Simulation summary

Task: estimate the BLYP result for Au substituting for Zn in Cu7Zn (Fm-3m) (1 in 4) (remark: doubtful: it includes the strain energy of another functional's geometry).
Answer: substitution energy 0.07 eV

Task: estimate the DFT (PBEsol) result for substitutional zinc on the gallium site (site 6 of 8) in Ga₈P₇As (P3m1, No. 156) (sublattice concentration 1/24).
Answer: substitution energy 0.74 eV

Q: What does r2SCAN+D3(BJ) give for Br substituting for O (site 4 of 4) in C2HO2 (P21/m) (1 in 16)?
A: The substitution energy is 3.81 eV.

Task: estimate the SevenNet-0 (machine-learned potential) result for substitutional cobalt on the platinum site (site 1 of 2) in PtRh₂Y (C2/m, No. 12) (sublattice concentration 1/9).
Answer: substitution energy 1.02 eV

Q: What does SevenNet-0 (machine-learned potential) give for substitutional selenium on the arsenic site (site 3 of 4) in Ga₅InN₂As₄ (Pm, No. 6) (sublattice concentration 1/8)?
A: The substitution energy is -0.67 eV.

Q: What does r2SCAN meta-GGA give for substitutional zinc on the arsenic site in MnY₆As₂ (P31m, No. 157) (sublattice concentration 1/6) (remark: doubtful)?
A: The substitution energy is 2.80 eV.

Q: What does DFT (PBEsol) give for Na substituting for Ba (5-fold site) in Ba2OFAt (C2/m) (1 in 12)?
A: The substitution energy is 4.13 eV.

Q: What does r2SCAN+D3(BJ)-ATM give for Bi substituting for Se (next to 1 Sn and 2 Ta) in VSn2TaSe8 (P2/m) (1 in 16) (remark: doubtful: it includes the strain energy of another functional's geometry)?
A: The substitution energy is 1.03 eV.

Q: What does DFT (PBEsol) give for substitutional fluorine on the oxygen site (site 1 of 4) in VTiNb₂O₈ (Imm2, No. 44) (sublattice concentration 1/24)?
A: The substitution energy is -0.07 eV.

Q: What does PET-OMat-S (machine-learned potential) give for substitutional sodium on the aluminum site (site 1 of 3) in Al₅Mo (P6₃22, No. 182) (sublattice concentration 1/40)?
A: The substitution energy is 2.11 eV.

Q: What does rVV10 give for substitutional silicon on the tellurium site (next to 6 Sb) in GeSb₂Te₄ (R3m, No. 160) (sublattice concentration 1/28)?
A: The substitution energy is 1.58 eV.

Q: What does HSE06 hybrid DFT give for substitutional tin on the phosphorus site in wurtzite-derived Zn₂PN₃ (sublattice concentration 1/6) (remark: doubtful: a missing or small moment may come from starting with too little spin, or none)?
A: The substitution energy is 5.79 eV.

Task: estimate the r2SCAN meta-GGA result for substitutional cadmium on the iron site in epsilon-FeSi (sublattice concentration 1/32).
Answer: substitution energy 3.59 eV

Task: estimate the r2SCAN meta-GGA result for substitutional iron on the manganese site in Pd₆MnCr (P4/mmm, No. 123) (sublattice concentration 1/4).
Answer: substitution energy 0.85 eV

Q: What does HSE06 hybrid DFT give for substitutional platinum on the gold site in BiAuRb₂ (Cmcm, No. 63) (sublattice concentration 1/8)?
A: The substitution energy is 0.72 eV.

Q: What does DFT (PBEsol) give for substitutional tantalum on the titanium site in GaTi₂N (P6₃/mmc, No. 194) (sublattice concentration 1/16)?
A: The substitution energy is 1.04 eV.

Task: estimate the HSE06+D3(BJ) result for substitutional fluorine on the oxygen site in MoOCl₄ (I4, No. 79) (sublattice concentration 1/4) (remark: doubtful: it includes the strain energy of another functional's geometry).
Answer: substitution energy -0.14 eV

Q: What does DFT (PBEsol) give for substitutional lanthanum on the thorium site in ThSrK₂Se₄ (P2/m, No. 10) (sublattice concentration 1/4)?
A: The substitution energy is 1.16 eV.

Q: What does PET-OMat-S (machine-learned potential) give for Co substituting for Cr (site 2 of 2) in Cr4AuGeC2 (P-6m2) (1 in 16)?
A: The substitution energy is 0.48 eV.

Q: What does DFT (PBEsol) give for substitutional bromine on the selenium site (next to 1 Cu and 2 Sb) in Cu₂BaSb₂Se₆ (P1̄, No. 2) (sublattice concentration 1/18) (remark: doubtful)?
A: The substitution energy is -0.38 eV.

Q: What does DFT-LDA give for substitutional sodium on the tin site in rock salt SnTe (sublattice concentration 1/16) (remark: doubtful: it includes the strain energy of another functional's geometry)?
A: The substitution energy is -0.95 eV.

Q: What does optPBE-vdW give for Mo substituting for Cu in Cu2HgSnTe4 (I-42m) (1 in 8) (remark: doubtful: it includes the strain energy of another functional's geometry)?
A: The substitution energy is 2.02 eV.

Q: What does HSE06 hybrid DFT give for substitutional copper on the zinc site in ZnYMgCa (F4̄3m, No. 216) (sublattice concentration 1/8)?
A: The substitution energy is 0.60 eV.

Q: What does r2SCAN+rVV10 give for substitutional cadmium on the zinc site in ZnBeSi₂P₄ (I4̄, No. 82) (sublattice concentration 1/5) (remark: doubtful: it includes the strain energy of another functional's geometry)?
A: The substitution energy is 0.84 eV.